DFT results

formula; case; theory; remark; minimum energy thermochemically required for the reaction at 0 K [eV]
the gas-phase ion-pair formation e⁻ + InMe2Et → InMeEt⁺ + CH3⁻ + e⁻; -; ωB97M-V//ωB97X-D3(BJ); not checked against measurements; 8.41
the gas-phase dissociative electron attachment e⁻ + InMe2(CH2tBu) → InMe2 + CH2tBu⁻; -; ωB97M-V//ωB97X-D3(BJ); not checked against measurements; 2.53
dissociative electron capture by gaseous ClOF to give ClF⁻ and atomic oxygen; -; B2GP-PLYP-D3(BJ)//ωB97X-D3(BJ); not checked against measurements; -0.80
gas-phase ion-pair formation e⁻ + Ni(EtCp)F → Ni(EtCp)⁺ + F⁻ + e⁻; -; B2GP-PLYP-D3(BJ)//ωB97X-D3(BJ); "not checked against measurements; a ground state's spin is unsure"; 8.52
gas-phase dissociative ionization e⁻ + GeCl2(OiPr) → GeCl2 + OiPr⁺ (rearranged) + 2 e⁻; -; ωB97M-V//ωB97X-D3(BJ); not checked against measurements; 7.26
the gas-phase dissociative electron attachment e⁻ + (CF3)2CHOH → (CF3)2COH⁻ + H; parent molecule: hexafluoroisopropanol; ωB97M-V//ωB97X-D3(BJ); not checked against measurements; 1.94
gas-phase DEA reaction WF₄(NH₂) + e⁻ → WF₃(NH₂) + F⁻; -; B2GP-PLYP-D3(BJ)//ωB97X-D3(BJ); not checked against measurements; 1.94
the gas-phase ion-pair formation e⁻ + Ti(OEt) → Ti⁺ + OEt⁻ + e⁻; -; CCSD(T)//ωB97X-D3(BJ); "not checked against measurements; a ground state's spin is unsure"; 9.32
the gas-phase ion-pair formation e⁻ + SnH3(NiPr2) → SnH3⁻ + NiPr2⁺ (rearranged) + e⁻; -; B2GP-PLYP-D3(BJ)//ωB97X-D3(BJ); not checked against measurements; 5.80
dissociative electron capture by gaseous HfOBr to give HfBr⁻ and atomic oxygen; -; PBE0-D3(BJ)//ωB97X-D3(BJ); not checked against measurements; 6.88
gas-phase DEA reaction TiHCl₂ + e⁻ → TiHCl + Cl⁻; -; B2GP-PLYP-D3(BJ)//ωB97X-D3(BJ); not checked against measurements; 1.15
gas-phase dissociative electron attachment e⁻ + Ag(dmae) → Ag + dmae⁻; dmae: 2-dimethylaminoethoxo; r2SCAN-D4//ωB97X-D3(BJ); not checked against measurements; 0.40
gas-phase ion-pair formation e⁻ + SbH2(iPr) → SbH2⁻ + iPr⁺ + e⁻; -; r2SCAN-D4//ωB97X-D3(BJ); not checked against measurements; 8.01
gas-phase dissociative ionization e⁻ + SiMe2(OMe) → SiMe2⁺ + OCH3 + 2 e⁻; -; ωB97M-V//ωB97X-D3(BJ); not checked against measurements; 11.33
F⁻ + CI⁺ ion-pair channel of gas-phase CFI under electron impact; -; r2SCAN-D4//ωB97X-D3(BJ); not checked against measurements; 10.39
the gas-phase dissociative electron attachment e⁻ + GeCl2(C2H4) → GeCl2⁻ + C2H4; -; CCSD(T)//ωB97X-D3(BJ); not checked against measurements; -1.22
the gas-phase dissociative ionization e⁻ + OsCl4 → OsCl3 + Cl⁺ + 2 e⁻; -; r2SCAN-D4//ωB97X-D3(BJ); "not checked against measurements; a ground state's spin is unsure"; 16.05
gas-phase dissociative ionization e⁻ + Si(CH2tBu)Cl3 → SiCl3⁺ + CH2tBu + 2 e⁻; -; r2SCAN-D4//ωB97X-D3(BJ); not checked against measurements; 11.46
the gas-phase dissociative ionization e⁻ + SiCl2Br → SiClBr + Cl⁺ + 2 e⁻; -; r2SCAN-D4//ωB97X-D3(BJ); not checked against measurements; 16.17
gas-phase ion-pair formation e⁻ + NiCl2(OMe2) → NiCl(OMe2)⁺ + Cl⁻ + e⁻; -; ωB97M-V//ωB97X-D3(BJ); not checked against measurements; 7.41
dissociative (e,2e) ionization of gas-phase HfCl₃(NCO) to NCO⁺ and neutral HfCl₃; -; B2GP-PLYP-D3(BJ)//ωB97X-D3(BJ); not checked against measurements; 17.33
gas-phase DEA reaction PbH₃ + e⁻ → PbH₂ + H⁻; -; PBE0-D3(BJ)//ωB97X-D3(BJ); not checked against measurements; 0.75
gas-phase DEA reaction SO(OH) + e⁻ → S(OH) + O⁻; -; PBE0-D3(BJ)//ωB97X-D3(BJ); not checked against measurements; 3.59
gas-phase dissociative electron attachment e⁻ + Ga(OMe) → Ga⁻ + OCH3; -; ωB97M-V//ωB97X-D3(BJ); "not checked against measurements; an atom's spin-orbit lowering may be too small"; 3.84
the gas-phase dissociative electron attachment e⁻ + YCl2Br → YCl2⁻ + Br; -; PBE0-D3(BJ)//ωB97X-D3(BJ); not checked against measurements; 3.24
the gas-phase dissociative electron attachment e⁻ + InF(OH) → In(OH) + F⁻; -; r2SCAN-D4//ωB97X-D3(BJ); not checked against measurements; -0.23
gas-phase dipolar dissociation e⁻ + Ga(OH₂) → H₂O⁺ + Ga⁻ + e⁻; -; ωB97M-V//ωB97X-D3(BJ); "not checked against measurements; an atom's spin-orbit lowering may be too small"; 12.48
the gas-phase dissociative electron attachment e⁻ + Ga(NEtMe)2 → Ga(NEtMe) + NEtMe⁻; -; r2SCAN-D4//ωB97X-D3(BJ); not checked against measurements; 0.51
gas-phase dissociative ionization e⁻ + AgCl(PMe3) → AgCl⁺ + PMe3 + 2 e⁻; -; r2SCAN-D4//ωB97X-D3(BJ); not checked against measurements; 12.03
the gas-phase dissociative ionization e⁻ + MgCl(OEt) → Mg(OEt)⁺ + Cl + 2 e⁻; -; B2GP-PLYP-D3(BJ)//ωB97X-D3(BJ); not checked against measurements; 12.03
gas-phase electron–CCl₂I₂ collision process yielding the CClI₂⁺ fragment ion, a neutral Cl atom and 2 free electrons; -; B2GP-PLYP-D3(BJ)//ωB97X-D3(BJ); this method's mean absolute error is over its lab check's limit; 10.31
gas-phase dissociative electron attachment e⁻ + IrCp(C2H4)(CO) → Ir(C2H4)(CO)⁻ + Cp; -; B2GP-PLYP-D3(BJ)//ωB97X-D3(BJ); not checked against measurements; 2.51